[HSE06 hybrid DFT] AgCu2BiF8 [I-4], neutral Cu vacancy (site 1 of 2), 24-atom cell, from the pure elements (remark: doubtful: it includes the strain energy of another functional's geometry): formation energy = 3.79 eV